Calculated properties

At the r2SCAN on HSE06 geometries level, an Au-on-Ge substitution (Au_Ge) in tetragonal germanium oxide (charge -1, spin 1, about D2h symmetry, nucleus: Ge with 6 O at 1.82 to 1.94 Å, 2.92 Å from the atom with the most spin, mean of 2 alike) (remark: the isotropic part lacks core polarization) shows an isotropic ⁷³Ge hyperfine coupling a of 4.64 MHz and an axial ⁷³Ge hyperfine coupling b (A∥ = a + 2b) of -0.10 MHz. According to DD-PBE0 on HSE06 geometries, an interstitial Zn atom (Zn_i) in alpha-germanium (at the measured lattice, charge +1, spin 1/2, about Td symmetry, nucleus: Ge with 4 Ge at 2.45 to 2.51 Å and 1 Zn at 2.57 Å, 2.57 Å from the atom with the most spin, mean of 4 alike) (remark: probably depends on the cell's size; the isotropic part lacks core polarization) has an isotropic ⁷³Ge hyperfine coupling a of -31.2 MHz and an axial ⁷³Ge hyperfine coupling b (A∥ = a + 2b) of 0.10 MHz.